Computed values

Calculations on the second intermediate in the aqueous oxidation of the Si-As bond of SiH2(OH)-AsH2 (a cluster model of arsenic-doped silicon) by H2O2 with HCl (3 further explicit waters, etchant at 1 mol/L, its parts already together, multistep oxidation; at this point: adduct) with ωB97M-V/SMD//B3LYP-D4 yield a bond order (Wiberg) of the Si–As linkage to the departing fragment of 0.95, an IAO atomic charge at the Si centre of 0.92 e and a leaving As atom charge (IAO) of -0.09 e.